DFT results

- pristine (100) surface of TiN, HfCl4 adsorbed on a full inhibitor layer of butanal (bound by butanal → C4H7O* + ½ H2; 5.6 per nm²), in-plane cell area 1.78 nm²: transition-state theory on optB88-vdW//r2SCAN+rVV10 (remark: not checked against measurements; with estimated vibrations) 150 °C rate constant for desorption as the intact molecule, as log10(k/s⁻¹) 10.9, 250 °C rate constant for desorption as the intact molecule, as log10(k/s⁻¹) 12.0, 350 °C rate constant for desorption as the intact molecule, as log10(k/s⁻¹) 12.7
- α-cristobalite SiO2(101) with 4.9 Si-H per nm², tricarbonyl(trimethylenemethane)ruthenium adsorbed, 1.63 nm² cell: transition-state theory on HSE06-D3(BJ)//r2SCAN+rVV10 (remark: not checked against measurements) 150 °C rate constant for desorption as the intact molecule, as log10(k/s⁻¹) 12.3
- clean Cu(111), tetrakis(tert-butoxo)hafnium adsorbed on a full inhibitor layer of butylphosphonic acid (bound by BuPO3H2 → PC4H10O3* + ½ H2; 5.4 per nm²), less one molecule per cell,, in-plane cell area 1.48 nm²: transition-state theory on optB88-vdW//r2SCAN+rVV10 (remark: not checked against measurements; the reference layer relaxed to a lower form; with estimated vibrations) 150 °C rate constant for desorption as the intact molecule, as log10(k/s⁻¹) 8.9, 250 °C rate constant for desorption as the intact molecule, as log10(k/s⁻¹) 11.2, 350 °C rate constant for desorption as the intact molecule, as log10(k/s⁻¹) 12.7
- NH<sub>2</sub>/NH-terminated amorphous Si<sub>3</sub>N<sub>4</sub> (4.3 NH<sub>2</sub>/nm², 4.3 NH/nm²), tetrakis(dimethylamido)hafnium adsorbed on a full inhibitor layer of 2,2,6,6-tetramethyl-3,5-heptanedione (enol) (bound by Hthd + NH2* → C11H19O2* + NH3; 1.7 per nm²), in-plane cell area 1.16 nm²: transition-state theory on optB88-vdW//r2SCAN+rVV10 (remark: not checked against measurements; one patch of a glass that a learned potential made; the slab has a lower form; with estimated vibrations) 150 °C rate constant for desorption as the intact molecule, as log10(k/s⁻¹) 9.4, 250 °C rate constant for desorption as the intact molecule, as log10(k/s⁻¹) 11.2, 350 °C rate constant for desorption as the intact molecule, as log10(k/s⁻¹) 12.5